DFT results

optB88-vdW//rev-vdW-DF2 predicts that SiH3N(CH3)2 adsorbed on Si-terminated CoSi2(111) precovered with 9.0 Cl per nm² (1.12 nm² cell) (remark: the same calculation in rev-vdW-DF2 missed its lab check on clean surfaces; the surface itself rearranges; may include a further rebuilding of the surface; it binds differently on the clean surface) has a change in adsorption energy from the clean surface (positive if weaker) of 0.49 eV.
r2SCAN+rVV10//rev-vdW-DF2 gives CH3 adsorbed on Al/Sc-terminated Al3Sc(111) precovered with 2.5 (MeCp) per nm² (surface cell area 2.03 nm²) (remark: the same calculation in rev-vdW-DF2 missed its lab check on clean surfaces; the surface itself rearranges; may include a further rebuilding of the surface; the clean surface's cell may differ in width) a change in adsorption energy from the clean surface (positive if weaker) of 0.25 eV.
optB88-vdW//rev-vdW-DF2 gives H2 adsorbed on Mo(110) precovered with 2.3 acac per nm² (1.75 nm² cell, acac: acetylacetonate) (remark: the same calculation in rev-vdW-DF2 missed its lab check on clean surfaces; it may split as it lands; the layer has a lower arrangement that the search missed; the clean surface's cell may differ in width) a change in adsorption energy from the clean surface (positive if weaker) of 0.13 eV.
rev-vdW-DF2 gives adsorbed CH₂OH on Ir(211) (cyclopentadienyl precoverage 1.6 nm⁻²) (surface cell area 1.82 nm²) (remark: this method missed its lab check on clean surfaces; an adsorbed state may be short-lived; the clean surface's cell may differ in width) a change in adsorption energy from the clean surface (positive if weaker) of 0.16 eV.
rev-vdW-DF2 gives SiHI₂ on nickel-terminated δ-Ni₂Si(100) (axes b < a < c) with a pre-existing silicon coverage of 15.3 atoms per nm² (surface cell area 1.05 nm²) (remark: this method missed its lab check on clean surfaces; an adsorbed state may be short-lived) a change in adsorption energy from the clean surface (positive if weaker) of 1.49 eV.
rev-vdW-DF2 predicts that adsorbed HCOO on Ru(0001) (cyclopentadienyl precoverage 1.3 nm⁻²) (surface cell area 1.59 nm²) (remark: this method missed its lab check on clean surfaces; the clean surface's cell may differ in width) has a change in adsorption energy from the clean surface (positive if weaker) of -0.16 eV.
r2SCAN+rVV10//rev-vdW-DF2 predicts that Rh(EtCp)(chd) adsorbed on Rh(211) precovered with 11.2 H per nm² (1.78 nm² cell, chd: 1,3-cyclohexadiene) (remark: the same calculation in rev-vdW-DF2 missed its lab check on clean surfaces; an adsorbate's ring lies on the surface, and has nearly left its metal; the slab's lower magnetic state isn't used; it binds differently on the clean surface) has a change in adsorption energy from the clean surface (positive if weaker) of 0.66 eV.
rev-vdW-DF2 gives SiH₂CH₃* on acac-precovered NiSi(111) (mixed Ni–Si termination, 1.9 acac ligands/nm²) (1.54 nm² cell, acac: acetylacetonate) (remark: this method missed its lab check on clean surfaces; the clean surface's cell may differ in width) a change in adsorption energy from the clean surface (positive if weaker) of 0.16 eV.
rev-vdW-DF2 predicts that HCl adsorbed on Ru/Si-terminated CsCl-type RuSi(110) precovered with 7.2 Cl per nm² (0.97 nm² cell) (remark: this method missed its lab check on clean surfaces; an adsorbed state may be short-lived; it binds differently on the clean surface) has a change in adsorption energy from the clean surface (positive if weaker) of -0.13 eV.